| Formula | Symmetry | Theory | Result |
|---|---|---|---|
| Ni3MnSe6 | No. 146 | r2SCAN meta-GGA | elastic constant (C11) 135 GPa; elastic constant (C12) 56.5 GPa; elastic constant (C13) 64.6 GPa; elastic constant (C33) 104 GPa; elastic constant (C44) 37.3 GPa; elastic constant (C14) -3.3 GPa |
| H-type lanthanum pyrosilicate | - | r2SCAN meta-GGA | elastic constant (C44) 45.2 GPa; elastic constant (C55) 39.0 GPa; elastic constant (C66) 28.1 GPa; elastic constant (C14) 17.8 GPa; elastic constant (C15) 6.9 GPa; elastic constant (C16) -0.4 GPa |
| La2PtSi | No. 38 | r2SCAN meta-GGA | elastic constant (C11) 112 GPa; elastic constant (C12) 59.7 GPa; elastic constant (C13) 50.6 GPa; elastic constant (C22) 118 GPa; elastic constant (C23) 64.4 GPa; elastic constant (C33) 79.4 GPa |
| LaFeSn2 | No. 2 | r2SCAN meta-GGA | elastic constant (C44) 32.4 GPa; elastic constant (C55) 40.3 GPa; elastic constant (C66) 32.4 GPa; elastic constant (C14) 1.3 GPa; elastic constant (C15) -1.2 GPa; elastic constant (C16) -1.9 GPa |
| Sc8CO3N4 | No. 166 | r2SCAN meta-GGA | elastic constant (C11) 405 GPa; elastic constant (C12) 98.0 GPa; elastic constant (C13) 95.7 GPa; elastic constant (C33) 403 GPa; elastic constant (C44) 149 GPa; elastic constant (C14) 2.3 GPa |
| YNiCu2Zn | No. 44 | r2SCAN meta-GGA | elastic constant (C44) 40.2 GPa; elastic constant (C55) 39.7 GPa; elastic constant (C66) 26.3 GPa |
| LaPt2AuSi | No. 129 | r2SCAN meta-GGA | elastic constant (C11) 178 GPa; elastic constant (C12) 97.9 GPa; elastic constant (C13) 127 GPa; elastic constant (C33) 205 GPa; elastic constant (C44) 50.4 GPa; elastic constant (C66) 4.6 GPa |
| Ba3ZnMo2O9 | No. 5 | r2SCAN+U | elastic constant (C11) 242 GPa; elastic constant (C12) 94.9 GPa; elastic constant (C13) 82.7 GPa; elastic constant (C22) 239 GPa; elastic constant (C23) 80.7 GPa; elastic constant (C33) 251 GPa |